First-principles data

According to r²SCAN+rVV10, Co5PtNi4 (space group P3m1, #156) has a near-Fermi-level density of states (DOS, window half-width ≈ 0.2 eV) of 0.894 states/eV per atom, a DOS spin polarization near EF of -69.22 % and a largest on-site spin moment of 1.987 Bohr magnetons.